DFT results

When one He atom in Si30B8O72 glass (a borosilicate with cation ratio B:Si = 4:15) (at one cell's bottleneck, in a ring of 8 Si and 8 O atoms, centred 2.14 Å from the nearest atom of the undisturbed glass, closest contact He to O 2.36 Å, at the transition state) is calculated with r²SCAN+rVV10 (remark: the glass is a bond-switching model), the ω_harm of the guest (highest mode, fixed host) is 430 cm^-1 and the harmonic vibrational frequency of the guest's 2nd highest mode with the glass atoms frozen is 170 cm^-1.
When one Kr atom in vitreous Al2SiO5 (site of lowest insertion energy in one supercell, nearest atom of the unperturbed glass 2.42 Å from its center, tightest contact Kr–O 2.79 Å, thermal motion neglected) is calculated with r²SCAN+rVV10 (remark: a learned potential made the glass; bonds of the glass change), the ω_harm of the guest (highest mode, fixed host) is 120 cm^-1, the harmonic vibrational frequency of the guest's 2nd highest mode with the glass atoms frozen is 120 cm^-1 and the 3rd highest harmonic vibrational wavenumber of the guest in the rigid glass is 90 cm^-1.
We ran r²SCAN+rVV10 on one NH3 molecule in vitreous GeS2 (at the transition state in the bottleneck of one simulation cell, centered 2.67 Å from the nearest atom of the unperturbed glass, shortest contact H···S 2.60 Å) (remark: a learned potential made the glass; one of the path's saddles is unconfirmed, so the barrier may be too low; a lower path may be missing) and found that its ω_harm of the guest (highest mode, fixed host) is 3560 cm^-1, its harmonic vibrational frequency of the guest's 2nd highest mode with the glass atoms frozen is 3550 cm^-1, its 3rd highest harmonic vibrational wavenumber of the guest in the rigid glass is 3430 cm^-1, its 4th largest harmonic wavenumber of the guest species with the host immobilized is 1640 cm^-1, its 5th largest harmonic wavenumber of the guest species with the host immobilized is 1620 cm^-1 and its 6th largest harmonic wavenumber of the guest species with the host immobilized is 1030 cm^-1.
When one NO molecule in non-crystalline SiO2 with 1 mol of OH per 6 mol of Si (simulation cell Si36O75H6) (at one cell's bottleneck, in a ring of 10 Si and 10 O atoms, centred 2.34 Å from the nearest atom of the undisturbed glass, closest contact N to O 2.51 Å, at the transition state) is calculated with r²SCAN+rVV10 (remark: the glass is a bond-switching model; the search can miss sites where the gas takes an electron or reacts), the ω_harm of the guest (highest mode, fixed host) is 1970 cm^-1, the harmonic vibrational frequency of the guest's 2nd highest mode with the glass atoms frozen is 260 cm^-1, the 3rd highest harmonic vibrational wavenumber of the guest in the rigid glass is 220 cm^-1, the 4th largest harmonic wavenumber of the guest species with the host immobilized is 110 cm^-1 and the 5th largest harmonic wavenumber of the guest species with the host immobilized is 70 cm^-1.
When one Kr atom in vitreous Zr2Al2O7 (site of lowest insertion energy in one supercell, nearest atom of the unperturbed glass 1.96 Å from its center, tightest contact Kr–O 2.68 Å, thermal motion neglected) is calculated with r²SCAN+rVV10 (remark: a learned potential made the glass; bonds of the glass change), the ω_harm of the guest (highest mode, fixed host) is 160 cm^-1, the harmonic vibrational frequency of the guest's 2nd highest mode with the glass atoms frozen is 130 cm^-1 and the 3rd highest harmonic vibrational wavenumber of the guest in the rigid glass is 120 cm^-1.
When one H2O molecule in amorphous SiOₓ with x = 1.75 (modelled as Si40O70) (at one cell's bottleneck, in a ring of 10 Si and 9 O atoms, centred 2.03 Å from the nearest atom of the undisturbed glass, closest contact H to O 1.68 Å, at the transition state) is calculated with r²SCAN+rVV10 (remark: the glass is a bond-switching model), the ω_harm of the guest (highest mode, fixed host) is 3870 cm^-1, the harmonic vibrational frequency of the guest's 2nd highest mode with the glass atoms frozen is 3700 cm^-1, the 3rd highest harmonic vibrational wavenumber of the guest in the rigid glass is 1570 cm^-1, the 4th largest harmonic wavenumber of the guest species with the host immobilized is 600 cm^-1, the 5th largest harmonic wavenumber of the guest species with the host immobilized is 430 cm^-1 and the 6th largest harmonic wavenumber of the guest species with the host immobilized is 350 cm^-1.
When one Ne atom in vitreous MgAl2O4 (site of lowest insertion energy in one supercell, nearest atom of the unperturbed glass 2.65 Å from its center, tightest contact Ne–O 2.70 Å, thermal motion neglected) is calculated with r²SCAN+rVV10 (remark: a learned potential made the glass), the ω_harm of the guest (highest mode, fixed host) is 170 cm^-1, the harmonic vibrational frequency of the guest's 2nd highest mode with the glass atoms frozen is 120 cm^-1 and the 3rd highest harmonic vibrational wavenumber of the guest in the rigid glass is 100 cm^-1.
When one Ar atom in vitreous Na2Si2O5 (at one cell's bottleneck, in a ring of 2 Na, 5 Si and 7 O atoms, centred 1.3 Å from the nearest atom of the undisturbed glass, closest contact Ar to O 2.60 Å, at the transition state) is calculated with r²SCAN+rVV10 (remark: a learned potential made the glass; bonds of the glass change), the ω_harm of the guest (highest mode, fixed host) is 260 cm^-1 and the harmonic vibrational frequency of the guest's 2nd highest mode with the glass atoms frozen is 150 cm^-1.